DFT results

rearranged form of bare β-Si3N4(0001), after replacing 2 N by 3 O at 0.7 places per nm², cell area 1.50 nm² by r2SCAN+rVV10 (remark: from a provisional projection) => mean ICOHP of the intact Si–N back bonds before modification, for surface Si bonded to 1 O of the added atoms -7.46 eV, average Si-N back-bond ICOHP after surface modification (unbroken bonds, surface Si with 1 added O) -7.87 eV